First-principles data

Crystal & Case & Functional & Remark & Solute segregation energy to the lowest-energy site from a substitutional site in bulk Ru (negative if bound) [eV] \\
\hline
Mn at the Ru/TiN coincidence phase boundary, (0001) plane of Ru against the Ti-terminated (111) plane of TiN & 1.01 nm² of interface per solute atom, surface cell ratio 16:13, relative rotation 13.9°, residual TiN strain 0.3% / 0.3% & DFT (PBEsol) & not checked against measurements; an idealized interface, with no sites tried inside the TiN & -0.09 \\